crystal	space group	system	method	remark	result
wurtzite GaN alloyed with Sc at 25% of the cation sites	-	(0001) film at -1% biaxial strain, one quasi-random Ga36Sc12N48 cell, lowest unconstrained path found for polarization reversal in 48 formula units	HSE06 on r2SCAN+rVV10 geometries	not checked against measurements	switching barrier 93.6 meV per formula unit
F occupying the oxygen site in a-InGaZnO$_4$	-	at an O site originally bonded to Ga at 1.81 Å, Zn at 2.00 Å, In at 2.10 Å	HSE06 (relaxed in HSE06)	a learned potential made the glass; not checked against measurements; one site in one model; includes a lasting rearrangement of the glass	transition level below conduction band (+1/-1) -0.77 eV
mono-H-terminated Si(111), one H per top-layer Si	-	etch step (*Si)GeCl3 + HF(g) → *SiH + GeCl3F(g) (HF breaking the last Ge-Si back bond), 1.15 nm² cell	r2SCAN+rVV10	-	zero-point correction to the activation barrier (from the adsorbed state) -0.14 eV; zero-point correction to the transition-state energy (relative to the separated reactants) -0.09 eV; zero-point correction to the adsorption energy before reaction 0.05 eV; zero-point correction to the reaction energy (from the separated reactants to the separated products) 0.00 eV
one additional H atom incorporated in an amorphous Mo$_2$C matrix	-	mean over cells, most stable site half filled in equilibrium with ideal H2 gas	PBEsol on rescaled r2SCAN geometries	not checked against measurements; a learned potential made the glass	log10 of the gas pressure in bar (25 °C) -3.3; log10 of the gas pressure in bar (100 °C) -1.3; log10 of the gas pressure in bar (400 °C) 2.4
2H-MoSe$_2$	-	Zn$_\text{i}$ defect	DD-RSH-CAM	a further charge may be stable; a lower state may be missing; this method missed its lab check	highest stable charge 2 e; lowest stable charge 0.00 e
Ag	Fm$\bar{3}$m, No. 225	free-standing (110) slab, 1.74 nm thick,, 12 atomic layers	r²SCAN	not checked against measurements	excess energy over the bulk crystal (0 K) 0.132 eV/atom; excess energy per nominal surface area (0 K) 1.06 J/m²
Cu	Fm$\bar{3}$m, No. 225	Fe$_\text{Cu}$ defect	r2SCAN + defect scattering theory	-	residual resistivity in the dilute limit 6.09 μΩ cm per at.%
atomic S adsorbed on α-cristobalite SiO2(101) with 4.9 single silanols per nm²	-	coverage 0.61 per nm²	ωB97M-V//r2SCAN+rVV10	the same calculation in r2SCAN+rVV10 missed its lab check; at best metastable, as a reacted form is lower in r2SCAN+rVV10; a bond of the surface opens	adsorption energy (negative if bound) -0.74 eV